Computed values

PBE+D3(BJ) predicts that a C-on-N substitution in In2NAs (R3m) (at a (0001) biaxial strain of -2% (ordered structure's axes), site fraction 1/7) (remark: doubtful: it includes the strain energy of another functional's geometry) has a substitution energy of 1.46 eV.